First-principles data

monoclinic H8 Mg3 Rb2 [C2/m]; r2SCAN meta-GGA; mass loss as H₂ in the first decomposition step: 0.80 %
orthorhombic Al1 As1 Se1 Zn1 [Pmm2]; r2SCAN meta-GGA; crystallographic density Dx: 4.48 g/cc; signed distance to the hull of all other phases (positive above): 40 meV per atom; atomization energy per atom: 3.31 eV per atom